Calculated properties

At the LAK level, fcc Cu shows a density of states within about 0.2 eV of the Fermi level of 0.291 states/eV per atom and a mean Fermi velocity of 11.43 10⁵ m/s.

At the SCAN+rVV10 level, SnGe8C (R3m, No. 160) shows a density of states within about 0.2 eV of the Fermi level of 0.096 states/eV per atom.

According to HSE06, SrCa3Zn2 (P4mm, No. 99) has a density of states within about 0.2 eV of the Fermi level of 0.656 states/eV per atom.

At the LDA level, B33 HfPt (Cmcm, No. 63) shows a density of states within about 0.2 eV of the Fermi level of 0.435 states/eV per atom and a mean Fermi velocity of 4.578 10⁵ m/s.